Calculated properties

PBEsol gives Mn2BiF9 (#164) a maximum spin magnetic moment on a single atom of 3.701 μB.
HSE06 predicts that Fe2P2O7 (C2/m) (+1% uniaxial strain along [010]) has a maximum spin magnetic moment on a single atom of 3.728 μB, an E_strained − E_unstrained of 0.338 meV/atom and a tension-positive uniaxial stress of 1.232 GPa.
HSE06 predicts that InMo3O9 (#183) (uniaxial strain ∥ [0001]: +1.2%) has a maximum spin magnetic moment on a single atom of 0.358 μB.
LDA+U gives NiC2N2SeS (Cm) (spins parallel) a maximum spin magnetic moment on a single atom of 1.389 μB.
PBEsol predicts that PrSCl (#129) (strained +2.4% in shear between [110] and [001]) has a maximum spin magnetic moment on a single atom of 1.923 μB and a shear stress σs of 0.829 GPa.
HSE12s predicts that MnTiTe4 (#164) has a maximum spin magnetic moment on a single atom of 4.103 μB.
PBEsol+SOC gives NiMg2O3 (#164) a maximum spin magnetic moment on a single atom of 1.523 μB and a largest magnitude of the atomic orbital moment μL of 0.134 μB.
EV93 gives KMnVF6 (P312) a maximum spin magnetic moment on a single atom of 4.587 μB.